Formula	Symmetry	Case	Theory	Remark	Result
transition structure for formation of SiH2Cl2 and Al(CH3)2Cl via gas-phase ligand exchange of SiHCl3 with AlH(CH3)2	-	on the singlet surface	ωB97X-D3(BJ)	-	r_Al–Cl (forming bond) 2.25 Å; forming-bond Al-Cl Mayer BO 0.68
Ni2Al3	P-3m1	ruthenium dopant on an aluminum site (RuAl), Al sublattice, 2d sites	DFT (PBEsol)	not checked against measurements	relative formation energy of Ru (most stable site = 0) under extreme Ni-rich conditions, at which a native defect forms at no energy cost 2.42 eV; relative formation energy of Ru (most stable site = 0) under extreme Al-rich conditions, at which a native defect forms at no energy cost 3.18 eV; formation energy above that of the most favorable Ru site, for chemical potentials at the middle of their allowed range 2.72 eV
adsorbate-free Rh(111)	-	surface Rh atom (bonded to 9 Rh, and to N of the adsorbate; 0.1 Å above the adsorbate-free surface's top heavy atom) beside intact adsorbed MeNH2, areal coverage of 1.01 per square nanometer	r2SCAN on r2SCAN+rVV10 geometries	-	ground-state Bader charge of Rh 0.11 e; Bader charge of Rh with the core hole (hole charge included) -0.02 e
alpha-Ga2O3	R-3c	P on O's site, in the growth that favours it most, with chemical potentials relative to the elements of -0.71 eV for P and -3.23 eV for O	r2SCAN with HSE06 band edges	an unsure finite-size correction; not checked against measurements	energy of formation for net charge +7 with the electron chemical potential at the VBM -12.73 eV; energy of formation for net charge +5 with the electron chemical potential at the VBM -9.17 eV; energy of formation for net charge +4 with the electron chemical potential at the VBM -6.78 eV; energy of defect formation with the Fermi level at the gap centre 2.42 eV
free pair of neutral boron and copper atoms	-	lowest-lying state found, measured from the free-atom dissociation limit	scalar-relativistic ωB97M-V	not checked against measurements	V(r = 0.1 Å) 10241.6 eV; V(r = 0.125 Å) 7125.3 eV; V(r = 0.15 Å) 5175.3 eV; V(r = 0.2 Å) 2944.8 eV; V(r = 0.25 Å) 1806.6 eV; V(r = 0.3 Å) 1182.4 eV
non-crystalline InGaZnO4 formed by cooling at 270 kelvin per picosecond	-	O atom (bonded to 1 In, 1 Ga and 1 Zn; 2.79 Å from the defect) at an O vacancy holding two H (charge +2; as one H on metal and a hydroxyl; the missing O was bonded to 2 In and 2 Zn; nearest metals Zn at 1.7 Å, Zn at 1.9 Å, In at 2.9 Å, In at 3.4 Å and Ga at 3.5 Å)	HSE06 on r2SCAN geometries	such values missed their lab check; a learned potential made the glass; includes a lasting rearrangement of the glass	¹⁷O C_Q 5.01 MHz
gaseous SnMe3(OMe)	-	name: methoxotrimethyltin	PBE0-D3(BJ)//ωB97X-D3(BJ)	not checked against measurements; the ion is at best metastable	adiabatic EA -0.31 eV; vertical detachment energy of the anion 1.28 eV
one molecule of N2 on freestanding holey graphene with one carbon hexagon removed and the 6 C atoms bordering the hole exchanged for N	-	TS geometry for crossing the membrane	r2SCAN+rVV10	-	highest harmonic vibrational frequency of the guest (sheet fixed) 2498 1/cm; 2nd largest harmonic wavenumber from the guest-only partial Hessian (sheet frozen) 194 1/cm; 3rd highest harmonic wavenumber of the guest with the sheet frozen 192 1/cm; 4th highest harmonic frequency from the guest-only partial Hessian 166 1/cm; 5th highest harmonic frequency from the guest-only partial Hessian 147 1/cm
adsorbate-free Mo(110)	-	surface Mo atom (bonded to 10 Mo, and to O of the adsorbate; 0.1 Å above the adsorbate-free surface's top heavy atom; one of 2 alike) beside intact adsorbed tricarbonyl(1,3-cyclohexadiene)ruthenium, areal coverage of 0.89 per square nanometer	RPBE ΔSCF on r2SCAN+rVV10 geometries	its lab check passed, but had no case like this	BE(Mo 3d5/2) relative to the Fermi edge with single-line experimental calibration 227.83 eV; ΔBE(Mo 3d5/2) vs. the substrate peak -0.07 eV
dissociative ionization of gaseous GaClI into GaCl + I⁺ + 2 e⁻ by electron impact	-	-	PBE0-D3(BJ)//ωB97X-D3(BJ)	not checked against measurements	thermochemical threshold Eth(0 K) 11.40 eV
otherwise Cl-covered Si(001)-2×1	-	reaction SiH3Cl(g) → SiH3* + Cl* (dissociative adsorption) at the two atoms of one dimer (bare Si and bare Si), 2.36 nm² cell	HSE06-D3(BJ)//r2SCAN+rVV10	not checked against measurements	reactant adsorption energy (negative if bound) -0.82 eV; reaction energy relative to the separated reactants -2.55 eV
Ir(111) with adsorbed HfCl4 and no other surface species or termination layer	-	molecular adsorption, coverage 0.98 nm⁻²	RPA@PBEsol//r2SCAN+rVV10	not checked against measurements	Ead (negative values indicate attraction to the surface) -1.87 eV
AlMe2Cl adsorbed on α-cristobalite SiO2(101) with 4.9 OCH3 per nm²	-	molecular adsorption, coverage 0.61 nm⁻²	CCSD(T)-corrected RPA+rSE//r2SCAN+rVV10	not checked against measurements; distant slab atoms move, so it may depend on the cell's size; counts from the monomer, though the vapour can be largely dimers; at best metastable, as a reacted form is lower in r2SCAN+rVV10	Ead (negative values indicate attraction to the surface) -1.24 eV
alpha-aluminum(III) oxide	R-3c	vacancy–silicon defect pair (VO–SiAl), charge -2, spin 1/2, about C1 symmetry, nucleus: O with 4 Al at 1.85 to 1.97 Å, 2.96 Å from the atom with the most spin	r2SCAN on HSE06 geometries	in a test radical the isotropic part was over 25% off the all-electron value	¹⁷O isotropic hyperfine coupling constant -36.6 MHz; b(¹⁷O) in A∥ = a + 2b -3.45 MHz
a-In–Ga–Zn–O with cation ratio In:Ga:Zn = 1:3:2	-	Zn atom (bonded to 4 O; 3.21 Å from the defect) at an O vacancy (charge +2; the missing O was bonded to 2 In and 2 Zn; nearest metals In at 2.0 Å, In at 2.2 Å, Zn at 2.7 Å, Zn at 3.2 Å and Zn at 3.7 Å)	LAK on r2SCAN geometries	such values missed their lab check; a learned potential made the glass	⁶⁷Zn quadrupole coupling constant (C_Q) 31.2 MHz
the reaction Ta(CH3)* → Ta* + CH3* on Al-terminated Al3Ta(110)	-	-	rev-vdW-DF2	this method missed its lab check	reaction barrier measured from the adsorbed reactant 0.91 eV
an O vacancy near the interface of amorphous Al2O3 on amorphous InGa3Zn2O8	-	4.9 Å into the amorphous InGa3Zn2O8 from interface 1, total charge 0, reaction: the O vacancy + H2 → 2 H on its cations	r2SCAN + harmonic transition-state theory	one path at one site in one model; only H's modes are counted; no tunnelling; not checked against measurements	factor by which the forward reaction is faster with hydrogen than with deuterium at 125 °C 4.1; factor by which the forward reaction is faster with hydrogen than with deuterium at 400 °C 2.7; KIE (kH/kD) of the reverse reaction at 125 °C 2.2; KIE (kH/kD) of the reverse reaction at 400 °C 1.7
reaction Co(Me-amd)2(g) → Co(s) + 2 CH3CN(g) + C2H4(g) + 2 HCN(g) + 3 H2(g)	-	Me-amd: N,N'-dimethylacetamidinate	optB88-vdW//rev-vdW-DF2	this method missed its lab check, putting depositions too far uphill	electronic contribution to the reaction energy 4.74 eV; Gibbs free energy change at 200 °C for gaseous reactants and products each at 1 bar -0.88 eV; Gibbs free energy change at 300 °C for gaseous reactants and products each at 1 bar -1.85 eV; Gibbs free energy change at 400 °C for gaseous reactants and products each at 1 bar -2.82 eV
gaseous OsOF⁻	-	anion of: fluorooxoosmium	ωB97M-V//ωB97X-D3(BJ)	-	ground-state multiplicity 1
antipolar orthorhombic (Pbca) HfO2 with Y on 6.25% of the cation sites, Sc on 6.25% of the cation sites and compensating vacancies on 3.12% of the O sites	-	stress-free, one quasi-random Hf28Y2Sc2O62 cell	r2SCAN+rVV10	not checked against measurements	energy relative to the polar o-phase (Pca2_1) -10.1 meV per formula unit
SiFI2* ⟶ SiFI* + I* at the Ni-terminated (100) facet of δ-phase Ni2Si (lattice constants b < a < c)	-	-	RPBE//rev-vdW-DF2	not checked against measurements; an adsorbate has partly split	ΔE_rxn (species adsorbed separately) -0.56 eV
Σ11 (113)[1-10] symmetric tilt grain boundary in CsCl-type RuAl	-	-	r2SCAN + Landauer transport	this method missed its lab check on pure metals' clean boundaries	specific resistance 0.615 fΩ m²; 1 − T̄ (T̄ = mean electron transmission probability) 45.1 %; G/A (Landauer) 0.7332 ×10¹⁵ S/m²
gas-phase dissociative electron attachment e⁻ + MoO2Cl(NEtMe) → MoOCl(NEtMe) + O⁻	-	-	B2GP-PLYP-D3(BJ)//ωB97X-D3(BJ)	not checked against measurements; a ground state's spin is unsure	thermochemical threshold Eth(0 K) 5.50 eV
the gas-phase dissociative electron attachment e⁻ + AlBr3(OMe2) → AlBr3⁻ + Me2O	-	-	PBE0-D3(BJ)//ωB97X-D3(BJ)	not checked against measurements	thermochemical threshold Eth(0 K) -0.33 eV
one Ne atom on free-standing graphene with a six-atom hole (one ring) whose 6 rim atoms each carry one H	-	-	r2SCAN+rVV10	r2SCAN+rVV10 missed its lab check on the few such cases measured	energy at the translocation transition state relative to the isolated gas species and membrane 0.72 eV; physisorption energy (negative if bound) -0.085 eV; activation energy for permeation from the physisorbed state 0.81 eV
adsorbed Pt monomer on clean θ-TaN(0001) (Ta-terminated)	-	-	r2SCAN+rVV10	this method missed its lab check on barriers; the program warned about an electronic state; the slab's magnetism may be an artefact	minimum activation energy for surface diffusion by hopping 0.545 eV
oxygen vacancy in amorphous Ga–Zn–O (Ga:Zn = 5:1)	-	174-atom cell, configuration 8, Fermi energy at the conduction band edge, ½O2 reference	hybrid DFT (HSE06)	a learned potential made the glass; not checked against measurements	min. E_f over sites (charge state +2) 3.35 eV; min. E_f over sites (charge state 0) 2.97 eV
amorphous InZnO_x (In/Zn = 5/1)	-	O atom (neighbours In at 2.08 Å (which has 4 O), In at 2.12 Å (6 O), Zn at 2.24 Å (5 O), In at 2.25 Å (6 O); 2.97 Å from the defect) at an O vacancy (charge +1; the missing O was bonded to 3 In; nearest metals In at 1.8 Å, In at 2.0 Å, In at 2.2 Å, In at 3.6 Å and In at 3.6 Å)	LAK on r2SCAN geometries	a learned potential made the glass; this form is never the stable one in HSE06	s-channel spin population in the atom's projector augmented-wave sphere 0.003 electrons; on-site p spin magnetisation within the PAW radius 0.059 electrons
tungsten mononitride (WN)	Pm-3m	H trapped at a vacancy of N, H adjacent to 4 W	DFT (r2SCAN)	-	shortest H-W interatomic distance 2.17 Å; H–vacancy distance (vacancy on the nearest ideal N site) 0.00 Å
gas-phase electron-impact dissociative ionization Al(allyl) + e⁻ → allyl⁺ + Al + 2e⁻	-	-	B2GP-PLYP-D3(BJ)//ωB97X-D3(BJ)	not checked against measurements	thermochemical threshold Eth(0 K) 10.60 eV
gaseous BHEt	-	name: ethylhydridoboron	r2SCAN-D4//ωB97X-D3(BJ)	not checked against measurements; a ground state's spin is unsure	adiabatic EA -0.02 eV; vertical detachment energy of the anion 0.22 eV
AlB2-type titanium diboride	-	geometry optimized at the r²SCAN level	HSE06 + Boltzmann transport with a constant mean free path	not checked against measurements	orbital magnetoresistance with the field perpendicular to the current (three-axis average, field × mean free path = 100 T nm) 2.3 %; orbital magnetoresistance with the field perpendicular to the current (three-axis average, field × mean free path = 1000 T nm) 90 %; longitudinal orbital MR (three-axis average, field × mean free path = 100 T nm) 1.8 %; longitudinal orbital MR (three-axis average, field × mean free path = 1000 T nm) 48 %